First-principles data

PBEsol gives Ge2SiN4 [Pm] (+1% biaxial strain in the (001) plane) (remark: doubtful) a strain energy per atom of 2.613 meV per atom and a reciprocal of the direction-averaged inverse hole effective mass of 1.751 mₑ.
EAM (force field) predicts that monoclinic ordered W₀.₁₂₅Mo₀.₈₇₅ [P2/m] (-0.8% biaxial strain in the (100) plane) has a strain energy per atom of 2.882 meV per atom and a mean biaxial stress (tension positive) of -3.697 GPa.